Calculated properties

At the r2SCAN+U level, CuNiO<sub>4</sub>Pd in Imma, no. 74 shows a μ_Cu of -0.44 μ_B and a μ_Ni of 1.51 μ_B.

According to r2SCAN+U, O<sub>4</sub>PaU in I4<sub>1</sub>/amd, no. 141 has a μ_Pa of 0.34 μ_B and a μ_U of 2.17 μ_B.

According to DFT (r2SCAN), IrNi<sub>2</sub>Pt<sub>2</sub>Rh<sub>4</sub> in C2/m, no. 12 has a μ_Ni of 0.96 μ_B, a μ_Ir of 0.31 μ_B and a μ_Pt of 0.20 μ_B.

According to DFT (r2SCAN), F<sub>8</sub>HgKPd<sub>2</sub> in P-1, no. 2 has a μ_Pd of 0.30 μ_B.

According to DFT (r2SCAN), AgMnO<sub>6</sub>Pu in P-31c, no. 163 has a μ_Ag of -0.05 μ_B, a μ_Mn of 2.40 μ_B, a μ_Pu of 1.40 μ_B and a μ_O of -0.06 μ_B.

According to DFT (r2SCAN), MnS<sub>2</sub>Sn in R-3m, no. 166 has a μ_Mn of 3.62 μ_B and a μ_S of -0.07 μ_B.

According to DFT (r2SCAN), Nb2CoP in P21/m has a μ_Co of 0.57 μ_B.

According to r2SCAN+rVV10, AgTcH2F8 in P-1 has a μ_Tc of 1.06 μ_B.

According to r2SCAN+U+rVV10, Cu<sub>2</sub>I<sub>6</sub>Np in C2/m, no. 12 has a μ_Cu of -0.08 μ_B and a μ_Np of 3.49 μ_B.

According to DFT (r2SCAN), V2Mn3Ga in Cmmm has a μ_V of -2.09 μ_B and a μ_Ga of -0.09 μ_B.

At the r2SCAN+U level, BaLa<sub>7</sub>Mn<sub>8</sub>O<sub>24</sub> in Pm-3m, no. 221 shows a μ_Mn of 3.36 μ_B.

According to r2SCAN+U, BaCo<sub>3</sub>NiO<sub>8</sub> in R-3m, no. 166 has a μ_Ni of -1.52 μ_B and a μ_Co of 0.85 μ_B.

According to r2SCAN+U, NbNiO<sub>4</sub> in P2/c, no. 13 has a μ_Ni of 1.07 μ_B.

At the DFT (r2SCAN) level, Li<sub>4</sub>S<sub>8</sub>UY<sub>3</sub> in R-3m, no. 166 shows a μ_U of 2.46 μ_B.

According to r2SCAN+rVV10, Br<sub>3</sub>EuK in Cmcm, no. 63 has a μ_Eu of 6.89 μ_B.

At the DFT (r2SCAN) level, NpRu<sub>2</sub> in Fd-3m, no. 227 shows a μ_Np of 3.54 μ_B and a μ_Ru of -0.81 μ_B.

At the r2SCAN+rVV10 level, F<sub>2</sub>O<sub>6</sub>PtS<sub>2</sub> in P-3, no. 147 shows a μ_Pt of 1.33 μ_B and a μ_O of 0.05 μ_B.

At the DFT (r2SCAN) level, Ir<sub>2</sub>NiZn in C2/m, no. 12 shows a μ_Ni of 0.78 μ_B and a μ_Ir of 0.27 μ_B.

According to r2SCAN+U, Ba4TiRe2O12 in R-3m has a μ_Ti of 0.22 μ_B and a μ_Re of 0.35 μ_B.

According to r2SCAN+rVV10, C<sub>8</sub>H<sub>3</sub>ClN<sub>3</sub>OS<sub>4</sub> in Pna2<sub>1</sub>, no. 33 has a μ_O of 0.05 μ_B.

According to DFT (r2SCAN), Ag6TeF12 in R-3 has a μ_Ag of 0.21 μ_B.

According to DFT (r2SCAN), Li3Pa3USe8 in R-3m has a μ_Pa of 1.27 μ_B and a μ_U of 2.52 μ_B.

According to DFT (r2SCAN), Fe<sub>5</sub>Rh<sub>6</sub>Zn in Immm, no. 71 has a μ_Zn of -0.04 μ_B.

According to DFT (r2SCAN), FeMo<sub>6</sub>N<sub>2</sub>Ni<sub>3</sub> in P2<sub>1</sub>, no. 4 has a μ_Fe of 2.81 μ_B.